{"compound": "Co-Ti compound CoTi", "space_group": "Pm-3m, cubic", "system": "lattice parameters set to CoFe values", "method": "DFT (PBE)", "net moment [μB per atom]": 0.22}
{"compound": "manganese bismuth telluride MnBi2Te4", "system": "two-dimensional crystal, +1% in-plane biaxial strain", "method": "DFT (PBE)", "net moment [μB per atom]": 0.71}
{"compound": "Mg-Gd-Ni compound MgGdNi4", "space_group": "F-43m, cubic", "method": "DFT (PBEsol)", "net moment [μB per atom]": 1.13}
{"compound": "calcium cobalt oxide CaCo4O8", "space_group": "R-3m, rhombohedral", "system": "+2% [0001] uniaxial strain, lateral dimensions fixed", "method": "DFT (PBEsol)", "net moment [μB per atom]": 0.15}